DFT results

According to GGA-PBEsol, orthorhombic RbAuSe (Cmcm) has a maximum first-shell Rb–neighbour separation r$_{max}$ of 4.076 Å.
At the GGA-PBE level, orthorhombic Tl$_5$RbCl$_5$Br (Pmmm) ((001)-plane biaxial strain: -0.8%) shows a maximum first-shell Rb–neighbour separation r$_{max}$ of 3.347 Å and an out-of-plane strain normal to (001) of 0.772 %.
At the DFT-LDA level, orthorhombic RbPbI$_2$Br (Pmmm) (pressure: 4 GPa) shows a maximum first-shell Rb–neighbour separation r$_{max}$ of 4.028 Å and a volume strain ε$_V$ of -13.82 %.
At the GGA-PBEsol level, orthorhombic RbAuO$_2$ (Cmcm) ((001)-plane biaxial strain: +0.8%) shows a maximum first-shell Rb–neighbour separation r$_{max}$ of 3.005 Å and an out-of-plane strain normal to (001) of -0.208 %.
According to GGA-PBE, Rb2PtS2 (Immm) (-2.4% uniaxial strain along [100]) has a maximum first-shell Rb–neighbour separation r$_{max}$ of 4.289 Å and an average Poisson strain of 0.659 %.